Calculations on the reaction AlFI2(g) → AlFI(g) + I(g) with ωB97M-V//ωB97X-D3(BJ) (remark: not checked against measurements) yield a bond dissociation energy D_0 of 3.37 eV.
With LAK, we obtain for H2Li2Pd (I4/mmm) (at the r2SCAN equilibrium geometry) a ballistic conductance per unit area across the (001) plane of 0.0490 ×10¹⁵ S/m², a ballistic conductance per unit area across the (100) plane of 0.228 ×10¹⁵ S/m², a ballistic conductance per unit area across the (110) plane of 0.228 ×10¹⁵ S/m², a ballistic conductance per unit area across the (101) plane of 0.219 ×10¹⁵ S/m² and a ballistic conductance per unit area across the (111) plane of 0.223 ×10¹⁵ S/m².
With rev-vdW-DF2, we obtain for the reaction SiFI* → SiI* + F* on Si-terminated PtSi(011) (axes b < a < c) (remark: not checked against measurements) a reaction energy relative to isolated adsorbed species, without coadsorbate interactions of -0.48 eV.
With RPBE at r2SCAN's lattice, we obtain for the (C_{O} + Si_{Zr}) complex in monoclinic O2Zr (P2_1/c) (charge +4, at a 3-fold site of O, C1 symmetry, local vibrational mode: the 2nd highest of 3, mainly a stretch of O-C) (remark: its lab check passed, but had no case like this) a harmonic vibrational frequency of 1333 cm^-1.
Calculations on tetrakis(dimethylamido)hafnium adsorbed on a full inhibitor layer of bis(dimethylamino)dimethylsilane (bound by SiMe2(NMe2)2 → SiC4H12N* + C2H6N*; 1.3 per nm²) on bare W(110) surface (cell footprint 1.48 nm²) with r2SCAN+rVV10 (remark: not checked against measurements) yield a non-dissociative adsorption energy (negative if bound) of -0.78 eV.
With r2SCAN, we obtain for N on O's site in amorphous In-Ga-Zn oxide (In:Ga:Zn = 1:1:2) (at an O site originally bonded to In at 2.04 Å, Zn at 2.07 Å, Zn at 2.10 Å, In at 2.17 Å) (remark: a learned potential made the glass; not checked against measurements, and a related check on crystals missed; one site in one model) a reaction energy ΔE for V_O (charge 0) + ½N2 → filled site (charge -1) with EF at the conduction band minimum (negative if favourable) of 1.02 eV and a reaction energy ΔE for V_O (charge +2) + ½N2 → filled site (charge -1) with EF at the conduction band minimum (negative if favourable) of 0.26 eV.
With transition-state theory on ωB97M-V//r2SCAN+rVV10, we obtain for the reaction O-H* + Ru(chd)(CO)3 → O-Ru(CO)3(chd·H)* (Ru(chd)(CO)3 = tricarbonyl(1,3-cyclohexadiene)ruthenium) at a full inhibitor layer of (dimethylamino)trimethylsilane (bound by SiMe3(NMe2) + H* → SiC3H9* + C2H7N; 0.7 per nm²) on methylated a-SiO2 slab modeling SiOCH, bearing 2.8 Si-CH3 groups and 1.4 OH groups per nm² (10 Pa gas pressure, 1.45 nm² cell) (remark: not checked against measurements; from a constrained structure, not a true saddle; one patch of a glass that a learned potential made; the final products' energy is unknown; the slab may have a lower form; with estimated vibrations) a base-10 logarithm of the per-site net rate in s⁻¹ at 150 °C, assuming no competing reactions of -43.5, a base-10 logarithm of the per-site net rate in s⁻¹ at 250 °C, assuming no competing reactions of -35.7 and a base-10 logarithm of the per-site net rate in s⁻¹ at 350 °C, assuming no competing reactions of -30.4.
Calculations on the gas-phase reaction AuCl(vtms) → AuCl + SiMe3(vinyl) (vtms: vinyltrimethylsilane) with CCSD(T)//PBE0-D3(BJ) yield a bond dissociation enthalpy (BDE) at 298 K of 212.0 kJ/mol.
With scalar-relativistic PBE0, we obtain for a free pair of neutral beryllium and palladium atoms (lowest electronic state found, relative to the separated-atom limit) (remark: not checked against measurements) an interaction energy at a separation of 0.4 Å of 741.3 eV, an interaction energy at a separation of 0.45 Å of 533.9 eV, an interaction energy at a separation of 0.5 Å of 394.6 eV, an interaction energy at a separation of 0.6 Å of 228.5 eV, an interaction energy at a separation of 0.7 Å of 137.0 eV and an interaction energy at a separation of 0.8 Å of 82.55 eV.
Calculations on the polar Pca2₁ phase of HfO2 with 3.12 cat.% Mg and compensating vacancies on 1.56% of O sites ((001)-oriented film, ε = -3% (biaxial), one Hf31MgO63 special quasirandom structure, monodomain, x1 along the long cell axis, x3 along P referenced to fluorite) with LDA (remark: not checked against measurements) yield a C11 of 489 GPa, a C22 of 411 GPa, a C33 of 453 GPa, a C23 of 173 GPa, a C13 of 166 GPa and a C12 of 236 GPa.
With scalar-relativistic MP2, we obtain for a free pair of neutral sodium and iridium atoms (energies in the center-of-mass system, collision at zero impact parameter, lowest state found) (remark: not checked against measurements) a distance of closest approach at 300 eV of 0.758 angstrom and a distance of closest approach at 1000 eV of 0.536 angstrom.
Calculations on interfacial Al in the Cu(111)/Si3N4(0001) coincidence interface (beta polymorph of Si3N4) (Γ = 1/0.50 atoms/nm², 9:1 interface supercell, twisted by 0°, Si3N4 lattice strained -0.3% and -0.3%) with r2SCAN (remark: this method missed its lab check; an idealized interface, with no sites tried inside the Si3N4; may not be fully relaxed; the conductor would break within itself first; the fracture surfaces are metastable) yield a change in Griffith work of interfacial separation per solute atom (Rice-Wang, negative if embrittling), solute on the copper fracture surface of 0.20 eV and a change in work of separation per unit area (solute on the Cu fracture surface) of 0.06 J m⁻².
With PBE0-D3(BJ)/SMD//B3LYP-D4, we obtain for the aqueous cleavage of the Si-Si bond of Si(OH)F2-SiH3 (a cluster model of silicon) by OH⁻ (3 further explicit waters, etchant at 1 mol/L, associative path) (remark: this method missed its lab check) a Gibbs free energy of the reactant complex relative to the separated reactants at 25 °C of -30.9 kJ/mol, a ΔG‡(TS1) relative to separated reactants (Si–O formation + 2 H transfers, 25 °C) of 19.2 kJ/mol, a free energy ΔG of the reaction intermediate referenced to infinitely separated reactants (adduct, 25 °C) of -43.9 kJ/mol, a free energy of the second transition state (Si–Si bond breaking with hydrogen transfer) with respect to the isolated reactants at 25 °C of 3.8 kJ/mol and a ΔG of the product complex vs. separated reactants (25 °C) of -139.2 kJ/mol.
With RPBE ΔSCF on r2SCAN+rVV10 geometries, we obtain for an O atom (in CO; bonded to C) of reacted Mo(CO)6 (split into C5MoO5 (on Ir and O) and CO (on Ir)) on Ir(111)-(2×2)-O (θ = 1/4, fcc sites) (surface coverage 0.98 nm⁻²) (remark: its lab check passed, but had no case like this; other products may be lower) a binding energy of the O 1s photoemission line (zero at the Fermi level, calibrated using one measured line) of 530.26 eV.
Calculations on W_{Mo} in Mo3Si (Pm-3n) with PBEsol (remark: not checked against measurements) yield a defect formation energy relative to the lowest-energy W site at the Mo-rich limit where a native defect becomes spontaneous of 0.37 eV, a defect formation energy relative to the lowest-energy W site at the Si-rich limit where a native defect becomes spontaneous of 0.00 eV and a relative formation energy of W (most stable site = 0) at chemical potentials midway between the two limits of 0.00 eV.
With HSE06, we obtain for Al_Hf in the TiN(001)–m-HfO2(010)–TiN(001) capacitor stack (N = 9.4×10¹³ cm⁻², m-HfO2 site coordinated to 7 O, 10.7 Å from the electrode's outermost plane at interface 1) (remark: one site in one model; a hybrid's energy for a metal is a doubtful reference; not checked against measurements) a formation energy at the Fermi level of the electrode, with fcc Al and hcp Hf as reservoirs of 1.62 eV.
Calculations on H at the coincidence interface of Ru(0001) with TiN(001) (one solute atom per 1.01 nm², matched at 16:11 surface cells, rotated by 4.3°, TiN strained by 3.1% and -0.2%) with PBEsol (remark: not checked against measurements; an idealized interface, with no sites tried inside the TiN) yield a lowest segregation energy, referenced to an interstitial site in bulk Ru (negative values favour segregation) of -0.14 eV.
Calculations on Ru_{Mo} in Mo2N (I4_1/amd) with PBEsol on r2SCAN geometries (remark: not checked against measurements; the host's order may not be its lowest; the perfect host can distort, which makes this less sure; may not be converged with the cell's size) yield a solution energy of Ru relative to bulk Ru and bulk Mo of 0.81 eV.
Calculations on an O atom (of a hydroxyl; neighbours Zn at 2.01 Å (which has 4 O), In at 2.12 Å (5 O); H at 0.971 Å; 0.97 Å from the defect) at interstitial H (charge -1; as a hydroxyl; nearest metals Zn at 2.4 Å, Zn at 2.5 Å, In at 2.7 Å, In at 2.7 Å and In at 3.5 Å) in amorphous In-Zn oxide (In:Zn = 5:1) with r2SCAN (remark: such values missed their lab check; a learned potential made the glass; it may ionize in a larger cell; metals trap two of the electrons, and in HSE06 such forms are almost never as stable as charge +1; includes a lasting rearrangement of the glass) yield a nuclear quadrupole coupling constant C_Q of ¹⁷O of -6.64 MHz and an electric-field-gradient (EFG) asymmetry η of 0.51.
Calculations on tetrakis(dimethylamido)hafnium adsorbed on a full inhibitor layer of HCOOH (bound by HCOOH + NH2* → CHO2* + NH3; 4.3 per nm²), less one molecule per cell, on a-Si3N4 with 4.3 NH2/nm² and 4.3 NH/nm² (10 Pa gas pressure, 1.16 nm² cell) with transition-state theory on HSE06-D3(BJ)//r2SCAN+rVV10 (remark: not checked against measurements; one patch of a glass that a learned potential made; the slab has a lower form; with estimated vibrations) yield a log10 of the equilibrium site occupancy (fraction of sites) by the intact molecule at 250 °C, neglecting reactions of -8.3.
Calculations on an O atom (neighbours Zn at 1.89 Å (which has 4 O), Zn at 1.97 Å (5 O), In at 2.09 Å (6 O)) in non-crystalline InGaZnO4 formed by cooling at 270 kelvin per picosecond (no defects, quench #2, broadening = 1 eV, energy calibrated to expt. ZnO peak) with r2SCAN with half a core hole (remark: such values missed their lab check; a learned potential made the glass) yield an O K-edge absorption threshold (taken at a cross-section of 0.25 Mb) of 531.15 eV, an O K-edge XAS centroid (528–548 eV) of 538.62 eV, an energy of the 1st of 3 peaks in the oxygen K-edge X-ray absorption spectrum of 533.9 eV, an O K-edge XAS peak position (peak 2 of 3) of 538.4 eV and an energy position of peak 3 of 3 in the O K-edge absorption spectrum of 544.4 eV.
Calculations on Cl_{As} in CuAu-ordered Ga0.5Al0.5As (ordered phase of the alloy) with HSE06 yield an ε(2+/0) − Ev of 1.27 eV and an Ec − ε(2+/0) of 0.58 eV.
Calculations on gadolinium-doped zinc blende Al0.83Sc0.17N, 12.5 at.% on the cation sublattice (0 GPa, Al34Sc8Gd6N48 quasirandom supercell, single configuration) with PBEsol (remark: not checked against measurements) yield a ΔE vs. wurtzite (B4) of 89.3 meV per formula unit.
With ωB97X-D3(BJ), we obtain for the gas-phase reaction Hf(CH3)2Cp2 + Si(NH2)4 → Hf(CH3)(NH2)Cp2 + Si(CH3)(NH2)3 (second reactant: a molecular model of an amino group; surface modeled: silicon nitride) an entropy of reaction at 298 K and 1 bar of 20.4 J/(mol K) and a ΔZPE_rxn of 0.7 kJ/mol.